- Zn2SSe (R3m): HSE06@PBE calculated band gap 2.37 eV
- monoclinic HfTiSi$_{2}$ (P2$_{1}$/m): optB88-vdW density of states within about 0.2 eV of the Fermi level 0.279 states/eV per atom
- monoclinic AlNO$_{4}$ (P2$_{1}$), (100) surface, thickness t = 7.8 Å: LDA (remark: doubtful: it includes the strain energy of another functional's geometry) surface energy -0.47 J/m²
- monoclinic Si (C2/m), (001) surface, 17.3-Å-thick slab passivated with hydrogen: vdW-DF-C09 ionization energy 4.89 eV